DFT results

## FeTcF7 [Cm, no. 8]
r²SCAN+U results
density: 3.86 g/cm3

## Cs2TlNbTe4 [I-42m, no. 121]
r²SCAN+rVV10 results
density: 5.29 g/cm3
energy relative to the most stable decomposition products: 29 meV atom⁻¹
energy of cohesion: 3.40 eV atom⁻¹

## Hg2SiO3(CO3) [Pmc21]
r2SCAN results
density: 6.07 g/cm3
energy relative to the most stable decomposition products: 71 meV atom⁻¹
energy of cohesion: 4.45 eV atom⁻¹

## CsAgZnF5 [C2/c, no. 15]
r2SCAN results
density: 5.02 g/cm3
energy of cohesion: 3.43 eV atom⁻¹